Calculated properties

Formula; Symmetry; Case; Theory; r²SCAN ΔE_ads(F) [eV]
hexagonal Ti6GaGe (titanium gallium germanide); P-6m2; -; DFT (r2SCAN); -3.284
orthorhombic Ti5GeSi2; Cmcm; (1 0 0) face, slab: large; DFT (r2SCAN); -3.157